First-principles data

crystal, system, functional, remark, piezo coefficient d33 [pm/V], piezo coefficient d31 [pm/V], piezo coefficient d15 [pm/V], "d33,f of a substrate-clamped film along the c axis [pm/V]"
Ca-Si co-doped wurtzite AlN with 4.17% Ca and 4.17% Si on the cation sites, "fully relaxed, single Al44Ca2Si2N48 SQS, single domain", LDA, the same calculation in r2SCAN+rVV10 missed its lab check, 6.4, -2.7, -3.6, 4.64